First-principles data

Compound; Space group; System; Theory; Result; lab value
ZrWSi4; F222; -; DFT-PBEsol; "lattice parameter a 4.806 angstrom; unit-cell edge length b 8.441 angstrom; c-axis length 8.672 angstrom; ρ 7.314 g/cm³; average nearest-neighbor distance 2.551 angstrom; mean bond length at the Zr site for 14-fold coordination 2.874 angstrom"; -
Zn4SO3; P-43m; F-on-O substitution (F_O), 1 in 12; DFT-PBE; "lattice parameter a 4.851 angstrom; average bond length at the dopant site (4 nearest neighbors) 2.293 angstrom; relative change in mean atomic volume 2.091 %"; -
HfZrN2; P4/mmm; -; DFT-PBE; "lattice parameter a 3.231 angstrom; c-axis length 4.566 angstrom; ρ 10.37 g/cm³; average nearest-neighbor distance 2.283 angstrom; minimum atomic pair distance r_min 2.283 angstrom"; -
chalcopyrite AgAlS2; I-42d; -; DFT (r2SCAN); "lattice parameter a 5.724 angstrom; c-axis length 10.34 angstrom"; a = 5.707, c = 10.28 Å (chalcopyrite, 298 K)